DFT results

According to r²SCAN+rVV10, a (111) slab of orthorhombic barium tin sulfide (BaSnS3) (Pnma) has a surface energy σ of 0.60 J m-2.
At the r²SCAN level, orthorhombic ordered Hf1.5Zr0.5O3(201) surface (Cmm2) shows a surface energy σ of 1.55 J m-2.